{"compound": "Ga1.833Gd0.167O3", "space_group": "C2/m", "system": "random alloy", "method": "hybrid DFT (HSE06)", "theoretical band gap [eV]": 4.0}
{"compound": "(110) Y₅Pd₂In₄ surface", "space_group": "Pbam", "system": "top layer a half layer of In, then Pd, Y, Pd, In, 2 Y, 2 Y, In, Pd, Y, Pd, 2 In and In and, on the other side, top layer a half layer of In, then In, Y, 2 Y, Y, In, 2 In and Pd", "method": "DFT (r2SCAN)", "mean surface energy [J/m²]": 1.20, "mean tensile surface stress averaged over directions [N/m]": 0.7}
{"compound": "(101) copper(II) thiocyanate surface", "space_group": "P1̄", "system": "top layer CuS₂C₂N₂, then CuS₂C₂N₂, from the bulk band edges", "method": "r²SCAN+rVV10", "electron affinity [eV]": 5.5}
{"compound": "cassiterite (tin dioxide)", "system": "Zn-Nb pair (Zn_{Sn}–Nb_{Sn})", "method": "DFT (r2SCAN)", "transition level above valence band (0/-1) [eV]": 0.15}